We ran rev-vdW-DF2 on atomic F on the W(110) surface (1.8 F atoms/nm², most stable site) and found that its F local vibrational mode (LVM) frequency, lowest of three, host frozen is 58 1/cm, its median of the three fluorine vibration frequencies in the rigid-lattice approximation is 176 1/cm and its F local vibrational mode (LVM) frequency, highest of three, host frozen is 400 1/cm. When interstitial F in the subsurface of Ni/Si-terminated NiSi(111) (axes b < a < c, the most weakly bound atom of an adsorbed layer of 5.2 F atoms/nm² (4 per cell), with the others left on the surface, most stable site 2.15 to 4.3 Å deep) is calculated with rev-vdW-DF2, the F local vibrational mode (LVM) frequency, lowest of three, host frozen is 162 1/cm, the median of the three fluorine vibration frequencies in the rigid-lattice approximation is 263 1/cm and the F local vibrational mode (LVM) frequency, highest of three, host frozen is 493 1/cm.